Calculated properties

Sc4Mn4PbSi3 (scandium manganese lead silicide) (No. 107), antiferromagnetic order between adjacent (110) planes | rMS-RPBEl | net moment: 0.00 μB per atom
AgCrTeF2 (No. 123), magnetic ordering: UUD | hybrid DFT (HSE06) | net moment: 0.26 μB per atom